* a shorted capacitor of tetragonal (P4mm) BaTiO3 (001) between Pt(001) electrodes, 17 cation planes thick, ending in BaO, fcc Pt strained to fit the film, abrupt single-domain model, with Pb in place of all the outermost cations at its top interface, polarized toward the top interface, planes counted from the interface that the polarization points away from: r²SCAN+rVV10 (remark: not checked against measurements) g(EF) for cation layer 1 0.014 per eV per cation, g(EF) for cation layer 2 0.016 per eV per cation, g(EF) for cation layer 3 0.00030 per eV per cation, g(EF) for cation layer 4 0.00095 per eV per cation, g(EF) for cation layer 5 7.8e-06 per eV per cation, g(EF) for cation layer 6 6.9e-05 per eV per cation
* hexagonal wurtzite GaN having Ca on 18.8% of its cation sites and compensating vacancies on 6.25% of its N sites, zero pressure, one Ga₃₉Ca₉N₄₅ SQS, single-domain state: r²SCAN+rVV10 clamped-ion contribution to the piezoelectric constant e33 -0.61 C m⁻², e33, ionic part 1.74 C m⁻², clamped-ion elastic constant C33 353 GPa
* O₃ adsorbed on the Ru(0001) surface precovered with 5.9 × 10^14 CH₃/cm², surface cell area 1.02 nm²: optB88-vdW//rev-vdW-DF2 (remark: the same calculation in rev-vdW-DF2 missed its lab check on clean surfaces; includes a transfer of charge that depends on the cell, and is probably overstated; an adsorbed state may be short-lived; only a state on top of the layer, and a chemisorbed one may have been missed; it may split as it lands) adsorption energy E_ads (negative = bound) -1.02 eV
* reaction SiH₄* + F* → SiH₃* + HF* on Si/Ti-terminated C54-TiSi₂(131) (axes a < b < c): rev-vdW-DF2 (remark: a lower path, on which other bonds change too, may exist) silicon-hydrogen distance in the activated complex (bond being broken) 2.18 Å, transition-state H–F distance for the bond being formed 1.03 Å, ν_imag of the transition state (magnitude, slab frozen) 188 cm-1, net Bader charge of the adsorbate at the transition state -0.76 e, ZPVE correction to the forward barrier height -0.06 eV